DFT results

formula, space group, theory, remark, directionally averaged hole effective mass (harmonic mean) [m0]
rhombohedral LaAlO3, R-3c, TPSS, doubtful, 1.609
orthorhombic ZrSi2O6, "C222, orthorhombic", DFT-PBEsol, doubtful, 1.931